Within r2SCAN, melt-quenched amorphous B27Co73 (remark: a learned potential made the glass) is found to have a harmonic specific heat at 100 K of 0.220 kJ/(kg K), a harmonic specific heat at 150 K of 0.321 kJ/(kg K), a harmonic specific heat at 200 K of 0.385 kJ/(kg K), a harmonic specific heat at 250 K of 0.427 kJ/(kg K), a harmonic specific heat at 300 K of 0.456 kJ/(kg K) and a harmonic specific heat at 400 K of 0.489 kJ/(kg K). glassy HfSiOxNy (Hf:Si = 91:9, O:N = 78:22) was studied in r2SCAN+rVV10 (remark: a learned potential made the glass), where its harmonic specific heat at 500 K equals 0.319 kJ/(kg K) and its harmonic specific heat at 600 K equals 0.331 kJ/(kg K).